{"compound": "cesium tetrafluoroantimonate (CsSbF4)", "space_group": "C2, #5", "system": "(100)-oriented surface, 3.8-Å-thick slab", "method": "PBEsol", "electron affinity [eV]": 2.48}
{"compound": "Sn2VTi2S10", "space_group": "C2/m, #12", "system": "2D form, 1 layer thick", "method": "HSE06+D3(BJ)", "remark": "doubtful: this k-mesh is coarse for a metal", "electron affinity [eV]": 5.88}
{"compound": "InAlTe3", "space_group": "P21/c", "system": "(100) surface, 12.4 Å film", "method": "PBEsol+D3(BJ)", "electron affinity [eV]": 4.36}
{"compound": "ZnBeTe2(11-20) surface", "space_group": "P3m1, #156", "system": "10.3-Å-thick slab", "method": "r²SCAN", "electron affinity [eV]": 3.18}
{"compound": "Ge2SeTe", "space_group": "Pmc21", "system": "sheet, 3 layers", "method": "r2SCAN+rVV10", "remark": "doubtful: the cells may differ in a second way, such as a distortion that only some of them made, so their differences needn't come from the stated change", "electron affinity [eV]": 3.95}
{"compound": "ZrHf2S2Se4", "system": "neutral sulfur antisite on the selenium site (next to 2 Hf and 1 Zr) in a sheet, periodic cell with 27 atoms", "method": "HSE06", "electron affinity [eV]": 4.86}
{"compound": "Lu2Ge2O7", "space_group": "C2/m", "system": "(110) surface, 16.1 Å film", "method": "HLE16", "electron affinity [eV]": 3.49}
{"compound": "MgBaSi(010) surface", "space_group": "Pnma, #62", "system": "9.5-Å-thick slab", "method": "r²SCAN", "electron affinity [eV]": 2.47}
{"compound": "InCuAg2S4(100) surface", "space_group": "I-4, #82", "system": "5.6-Å-thick slab", "method": "LDA", "electron affinity [eV]": 4.64}
{"compound": "dilanthanum trisulfide (La2S3)", "space_group": "C2/m, #12", "system": "(010)-oriented surface, 18.9-Å-thick slab", "method": "r²SCAN", "electron affinity [eV]": 2.60}
{"compound": "ordered GaP0.2Sb0.8(100) surface", "space_group": "Imm2, #44", "system": "8.5-Å-thick slab", "method": "HSE06", "electron affinity [eV]": 3.72}
{"compound": "Al2InAs3(010) surface", "space_group": "Pmn21, #31", "system": "12.4-Å-thick slab", "method": "PBEsol+D3", "electron affinity [eV]": 3.99}
{"compound": "Al2FeLiO6(010) surface", "space_group": "C2/m, #12", "system": "16.8-Å-thick slab", "method": "HISS", "remark": "not the ground state", "electron affinity [eV]": 4.92}
{"compound": "Pb4CaS5(010) surface", "space_group": "Immm, #71", "system": "8.8-Å-thick slab", "method": "HSEsol", "electron affinity [eV]": 3.10}
{"compound": "KCNS", "space_group": "Pbcm", "system": "(010) surface, 6.6 Å film", "method": "PBEsol", "electron affinity [eV]": 1.83}
{"compound": "CdAg2GeSe2Te2(110) surface", "space_group": "Fmm2, #42", "system": "9.2-Å-thick slab", "method": "PBEsol", "electron affinity [eV]": 4.34}
{"compound": "ordered CdSe0.8Te0.2(100) surface", "space_group": "I-4, #82", "system": "19.5-Å-thick slab", "method": "GAM", "electron affinity [eV]": 4.77}
{"compound": "tripotassium orthovanadate (K3VO4)", "space_group": "I-42m, #121", "system": "(100)-oriented surface, 11.1-Å-thick slab", "method": "HSE06", "electron affinity [eV]": 1.20}
{"compound": "SnHf4Se9Te", "space_group": "Cm, #8", "system": "2D form, 1 layer thick", "method": "r2SCAN+D3(BJ)", "electron affinity [eV]": 5.31}
{"compound": "YH2Cl", "space_group": "P6/mmm", "system": "(11-20) surface, 11.4 Å film", "method": "HSE06", "electron affinity [eV]": 3.07}
{"compound": "InGa4NAs4", "space_group": "R3m", "system": "(11-20) surface, 7.8 Å film", "method": "r²SCAN", "electron affinity [eV]": 4.16}
{"compound": "ordered Mg0.5Zn0.5SiO3(110) surface", "space_group": "C2/c, #15", "system": "12.9-Å-thick slab", "method": "r2SCAN+rVV10", "electron affinity [eV]": 3.30}
{"compound": "Al2NP(110) surface", "space_group": "Pmc21, #26", "system": "6.0-Å-thick slab", "method": "LDA", "electron affinity [eV]": 3.67}
{"compound": "RbBeI3", "space_group": "C2/m", "system": "(001) surface, 12.0 Å film", "method": "HSE06", "electron affinity [eV]": 1.46}